Simulation summary

compound	space group	functional	result
La3Co7Pd2	R-3m	r2SCAN + spin-orbit coupling	magnetocrystalline anisotropy K 1.36 MJ/m³; anisotropy energy E_ani 0.24 meV per magnetic atom; spin magnetization 0.10 T
C12H10Co2O11S2	C2/c	r2SCAN+rVV10 shifted to the HSE06 gap	long-wavelength index of refraction 1.81; electronic dielectric constant 3.26; refractive index at a wavelength of 589 nm 1.85; birefringence Δn at long wavelengths 0.326; birefringence at 589 nm 0.376; Abbe number Vd 22
Bi(HSO4)3	P63, hexagonal	r2SCAN	dNN(H–O) 0.99 Å; dNN(S–O) 1.45 Å; dNN(Bi–O) 2.30 Å
ordered Ta1.5Nb0.5S3	P6322, hexagonal	r2SCAN shifted to the HSE06 gap	RI at 589 nm (polarization ⊥ c) 3.88; refractive index nc at 589 nm 3.81